DFT results

Ni3Rh3Zn (space group R-3, No. 148)
functional: DFT (r2SCAN)
plasma frequency ωp: 3.19 eV
root mean square (RMS) electron velocity on the Fermi surface: 2.40 ×10⁵ m/s
ρ·λ: 14.6 ×10⁻¹⁶ Ω m²
minimum plasma frequency: 3.09 eV
ωp,max: 3.24 eV
ρλ along the most favorable axis: 14.2 ×10⁻¹⁶ Ω m²